DFT results

formula  symmetry  case  functional  remark  highest zone-center phonon [cm-1]
ordered GeS0.5Se1.5  Cm  biaxially strained by -2.4% in the (001) plane  HSE06+D3(BJ)  without LO-TO splitting  432
Ti4InO2S  P-6m2  -  DFT (PBEsol)  without LO-TO splitting  493
BaSrPdGa  R3m  at 2 GPa  DFT (PBEsol)  without LO-TO splitting  197
SrAcInO4  I4mm  -  SevenNet-0+D3(BJ) (machine-learned potential)  without LO-TO splitting  664
Rb2GeF2Cl4  I4/mmm  -  DFT (PBEsol)  without LO-TO splitting  583
MgYAu4  F-43m  -  r2SCAN meta-GGA  without LO-TO splitting  217
Nb8Ni3Ru  C2/m  biaxially strained by -1% in the (001) plane  r2SCAN meta-GGA  without LO-TO splitting  262
Zn4HgS5  R3m  -  r2SCAN meta-GGA  without LO-TO splitting  340